Calculated properties

Cu3GeS4 (space group P-43m), (1 0 0)-oriented surface / r2SCAN+rVV10 / surface energy: 0.78 J/m2
Mo3C2 (space group Pmn2_1), (0 0 1)-oriented surface / r2SCAN / surface energy: 3.02 J/m2
PbSc3Te6 (space group R-3), (11-26) surface / r2SCAN / surface energy: 0.31 J/m2
antiperovskite La3InO (space group Pm-3m), (2 2 1)-oriented surface / r2SCAN / surface energy: 1.04 J/m2
Rb4Hf4Ge3O16 (space group P1), (1-11) surface / r2SCAN / surface energy: 0.65 J/m2
L21 Ni2ZrAl, (1 1 1)-oriented surface, nonmagnetic calculation / r2SCAN / surface energy: 2.09 J/m2
LaInSb2 (space group Pnma), (2 1 1)-oriented surface / r2SCAN / surface energy: 0.61 J/m2
Mo8B3 (space group P4), (1 0 0)-oriented surface / r2SCAN / surface energy: 2.97 J/m2
AgCuSiTe3 (space group Cc), (0 1 0)-oriented surface / r2SCAN / surface energy: 0.32 J/m2
Zr3Zn2AlN (space group Fd-3m), (111) surface / r2SCAN / surface energy: 1.77 J/m2
RbHg2AlTe4 (space group P3_121), (10-12)-oriented surface / r2SCAN / surface energy: 0.21 J/m2
Sr3NdO4 (space group Pm-3m), (2 1 0)-oriented surface / r2SCAN / surface energy: 0.89 J/m2
TaRu3C (space group Pm-3m), (1 1 1)-oriented surface / r2SCAN / surface energy: 1.99 J/m2
Al4Si3O12 (space group C2/m), (2 0 -1)-oriented surface / r2SCAN / surface energy: 0.80 J/m2
Mg2HgCdS4 (space group I-42m), (101) surface / r2SCAN / surface energy: 0.65 J/m2
CdCrTe2 (space group I-42d), (110) surface / r2SCAN / surface energy: 0.32 J/m2
Ag2BeGeS4 (space group I-4), (103) surface / r2SCAN / surface energy: 0.55 J/m2
ordered Hf0.5Ti1.5B2C (space group R3m), (10-17)-oriented surface / r2SCAN / surface energy: 2.83 J/m2
Ag3SnGe3SiP6 (space group Fmm2), (1 0 0)-oriented surface / r2SCAN+rVV10 (remark: may be polar) / surface energy: 1.03 J/m2
Tl2SeS (space group Fmmm), (331) surface / r2SCAN+rVV10 / surface energy: 0.40 J/m2
BaSrPbSi3O9 (space group P-1), (0 1 0)-oriented surface / r2SCAN / surface energy: 0.22 J/m2
La3Ag (space group P4/mmm), (1 0 1)-oriented surface / r2SCAN / surface energy: 0.82 J/m2
Sr6Mg23Zn (space group Fm-3m), (1 0 0)-oriented surface, another termination / r2SCAN / surface energy: 0.73 J/m2
CuBeSi3As5 (space group P1), (0 1 1)-oriented surface / r2SCAN / surface energy: 0.86 J/m2